Simulation summary

SOGGA11-X run on Na4Se3S in P3m1 finished: energy of mixing from NaSe and NaS in the P63/mmc structure = 7.840 meV/atom